1. organosilicate glass (SiCOH) with CH2 as a quarter of its bridges (modelled as Si32C16O48H32), reaction Si-O + HBr → Si-Br + H-O of one molecule with one Si-O bond, at one 1.64 Å bond picked for a low transition state, with the attacked Si bonded to 3 O and 1 C, and the leaving O to 2 Si at an angle of 135° to the bond, at the transition state: r2SCAN+rVV10 (remark: the glass is a bond-switching model) Si···O separation of the attacked centre and the leaving atom 2.30 angstrom, distance between the attacked Si and the Br of the molecule 2.48 angstrom, distance between the Br of the molecule and the transferred H 2.19 angstrom, internuclear distance r from the migrating H to the leaving-group O 0.98 angstrom
2. borophosphosilicate glass (Si28B6P4O75, B:P:Si = 3:2:14), reaction Si-O + NH3 → Si-NH2 + H-O of one molecule with one Si-O bond, one 1.64 Å bond taken as typical, in a 128° Si–O–Si linkage with 4 O on the attacked Si and 2 Si on the leaving-group O, on reaching the transition state: r2SCAN+rVV10 (remark: the glass is a bond-switching model) Si···O separation of the attacked centre and the leaving atom 2.22 angstrom, distance between the attacked Si and the N of the molecule 1.82 angstrom, distance between the N of the molecule and the transferred H 1.44 angstrom, internuclear distance r from the migrating H to the leaving-group O 1.07 angstrom